First-principles data

| formula | case | functional | remark | result |
|---|---|---|---|---|
| transition state of the gas-phase ligand exchange Pt(CH3)2(cod) + SiH2Cl2 → PtH(CH3)(cod) + SiHCl2CH3 | singlet path, step 2 of 2; cod: 1,5-cyclooctadiene | ωB97X-D3(BJ) | - | imaginary frequency magnitude 124 cm^-1; platinum–silicon interatomic distance for the additional bond joining the reactants 2.32 Å; Pt–Si Mayer BO (additional inter-reactant bond) 0.69; Hirshfeld group charge Q of the atoms originating from the first reactant 0.25 e |
| transition state of the gas-phase abstraction MoH2(EtCp)2 + NH2 → MoH(EtCp)2 + NH3 | on the doublet potential energy surface | ωB97X-D3(BJ) | - | imaginary frequency magnitude 114 cm^-1; Hirshfeld group charge Q of the atoms originating from the first reactant 0.04 e; net spin population on the first reactant fragment 0.14 |
| VCl4 + Si2Cl6 → V(SiCl3)Cl3 + SiCl4 silylation transition state in the gas phase | on the doublet potential energy surface | ωB97X-D3(BJ) | - | imaginary frequency magnitude 168 cm^-1; vanadium–silicon interatomic distance for the additional bond joining the reactants 3.14 Å; V–Si Mayer BO (additional inter-reactant bond) 0.20; vanadium–chlorine interatomic distance for the additional bond joining the reactants 2.61 Å; V–Cl Mayer BO (additional inter-reactant bond) 0.37; Hirshfeld group charge Q of the atoms originating from the first reactant -0.09 e |
| transition state of the gas-phase reaction MoH2Cp2 + SiH(NH2)3 → MoH3Cp + Si(NH2)3(cyclo[CHCHCHCHCH]) | singlet path; second reactant: a molecular model of a hydride on nitride; surface modeled: silicon nitride | ωB97X-D3(BJ) | another of the model's groups binds in the highest saddle, which may lie too low | imaginary frequency magnitude 165 cm^-1; molybdenum–silicon interatomic distance for the additional bond joining the reactants 2.60 Å; Mo–Si Mayer BO (additional inter-reactant bond) 0.41; molybdenum–nitrogen interatomic distance for the additional bond joining the reactants 2.24 Å; Mo–N Mayer BO (additional inter-reactant bond) 0.43; Hirshfeld group charge Q of the atoms originating from the first reactant -0.15 e |
| transition state of the gas-phase abstraction MoH2(EtCp)2 + CH3 → MoH2(cyclo[C(CH2CH2)CHCHCHCH])(EtCp) + CH4 | on the doublet potential energy surface | ωB97X-D3(BJ) | - | imaginary frequency magnitude 1855 cm^-1; Hirshfeld group charge Q of the atoms originating from the first reactant 0.03 e; net spin population on the first reactant fragment 0.51 |
| transition state of the gas-phase insertion Pt(CH3)3Cp + SiF2 → Pt(SiF2CH3)(CH3)2Cp | along the singlet reaction coordinate | ωB97X-D3(BJ) | spin-contaminated | imaginary frequency magnitude 127 cm^-1; Hirshfeld group charge Q of the atoms originating from the first reactant 0.06 e; absolute value of the total spin population summed over the first reactant's atoms 0.57 |
| the transition state of the gas-phase protolysis Ta(CH3)2(OH)Cl2 + H2O → Ta(CH3)(OH)2Cl2 + CH4 | singlet path | ωB97X-D3(BJ) | - | imaginary frequency magnitude 1316 cm^-1; tantalum–hydrogen interatomic distance for the additional bond joining the reactants 2.06 Å; Ta–H Mayer BO (additional inter-reactant bond) 0.14; Hirshfeld group charge Q of the atoms originating from the first reactant 0.00 e |
| transition state for the gas-phase protolysis reaction W(CH3O)Cl5 + CH3OH → W(CH3O)2Cl4 + HCl | along the singlet reaction coordinate | ωB97X-V | - | imaginary frequency magnitude 170 cm^-1; Hirshfeld group charge Q of the atoms originating from the first reactant -0.10 e |